Calculated properties

When the (10-10) surface of C36 HfZn2 (P63/mmc) (ending in 2 Zn over Hf2Zn3) is calculated with r²SCAN, the work function Φ is 4.18 eV. We ran r²SCAN on the (021) surface of FeCo6Al5 (Cmmm) (ending in Co over Al, Co, Al, Co and Fe) and found that its work function Φ is 4.31 eV. We ran r²SCAN on the (10-11) surface plane of WC-type ZrSe (P-6m2, #187) (terminated by Zr over Se) and found that its work function Φ is 2.90 eV. When the (001) surface of Nb2Al (P42/mnm) (ending in half a plane of Nb over Nb6Al5) is calculated with r²SCAN, the work function Φ is 3.99 eV.